| compound | symmetry | theory | result |
|---|---|---|---|
| tetragonal ordered LaAg2Ga0.5Al1.5 | P-4m2, No. 115 | DFT (r2SCAN) | reflectance (λ = 450 nm) 51 %; reflectance (λ = 550 nm) 55 %; reflectance (λ = 633 nm) 58 %; reflectance (λ = 650 nm) 58 % |
| monoclinic RbCr5S8 | C2/m, No. 12 | DFT (r2SCAN) | mean Bader charge on rubidium atoms 0.85 e; mean Bader charge on chromium atoms 1.40 e; mean Bader charge on sulfur atoms -0.98 e |